When RuIr2 in Immm is calculated with r2SCAN, from the Fermi surface, the average plasma frequency is 9.19 eV.
When TiRh in P4/mmm is calculated with r2SCAN, from the Fermi surface, the average plasma frequency is 5.38 eV.
When Ga3Co5 in Cmmm is calculated with r2SCAN, from the Fermi surface, the average plasma frequency is 4.76 eV.
When ScCo2Ge in Fm-3m is calculated with r2SCAN, from the Fermi surface, the average plasma frequency is 3.82 eV.
When Ti2PtN in Cmcm is calculated with r2SCAN, from the Fermi surface, the average plasma frequency is 3.65 eV.
We ran r2SCAN, from the Fermi surface on HfIrZn in Cmcm and found that its average plasma frequency is 5.11 eV.
When GaCoTh in P-62m is calculated with r2SCAN, from the Fermi surface, the average plasma frequency is 3.01 eV.
When CuTiSi in Pnma is calculated with r2SCAN, from the Fermi surface, the average plasma frequency is 2.66 eV.
When Heusler LiNi2Ge in Fm-3m is calculated with r2SCAN, from the Fermi surface, the average plasma frequency is 6.52 eV.
When Al13Mn2 in P-1 is calculated with r2SCAN, from the Fermi surface, the average plasma frequency is 3.25 eV.
We ran r2SCAN, from the Fermi surface on Nb2HfC2 in R-3m and found that its average plasma frequency is 3.81 eV.
When Rh5VTi2 in Pbam is calculated with r2SCAN, from the Fermi surface, the average plasma frequency is 2.92 eV.